Calculated properties

harmonic transition-state theory on rev-vdW-DF2 run on the reaction Ru(EtCp)(dmpd)* → Ru(dmpd)* + (EtCp)* on Ru(0001) precovered with 0.6 dmpd per nm², 1.59 nm² cell, dmpd: 2,4-dimethylpentadienyl (remark: this method missed its lab check on clean surfaces' barriers; any barrier to entering the layer is left out; DFT didn't follow the whole path; the saddle is mainly another motion than the bond's breaking; may be too fast, as any rise to the separated fragments isn't counted) finished: log10(sr) at 300 °C, with sr the reactive sticking coefficient without blocking by the layer = -3.8
harmonic transition-state theory on optB88-vdW//rev-vdW-DF2 run on reaction Mo((CH3)3CN)2(N(CH3)2)2* → Mo((CH3)3CN)2(CH3NCH2)(N(CH3)2)* + H* on Mo(110) precovered with 11.4 Si per nm², 1.75 nm² of surface per periodic cell (remark: the same calculation in rev-vdW-DF2 missed its lab check on clean surfaces' barriers; the barrier may be too high, as the path starts above the reactants' lowest state; may be too fast, as any rise to the separated fragments isn't counted) finished: common logarithm of the reaction probability per molecule striking the surface from the gas at 300 °C = 0.0
harmonic transition-state theory on optB88-vdW//rev-vdW-DF2 run on the reaction HCOOH* → HCOO* + H* on Rh(111) precovered with 6.0 CO per nm², 1.01 nm² cell (remark: the same calculation in rev-vdW-DF2 missed its lab check on clean surfaces' barriers; any barrier to entering the layer is left out) finished: log10(sr) at 300 °C, with sr the reactive sticking coefficient without blocking by the layer = 0.0